First-principles data

Q: What does HSE06+D3 give for potassium tricyanomethide (R32, no. 155)?
A: The computed bandgap energy is 5.14 eV.

Task: estimate the PBEsol result for CuSiZr (P6$_{3}$/mmc, no. 194).
Answer: volume 15.4 Å^3/atom

Q: What does vdW-DF-cx give for S$_{4}$SiZr (C2/m, no. 12)?
A: The magnetization M is 0.00 μB/atom.

Task: estimate the r²SCAN result for CaPt$_{2}$Zn$_{3}$ (P6/mmm, no. 191).
Answer: enthalpy of formation -0.70 eV per atom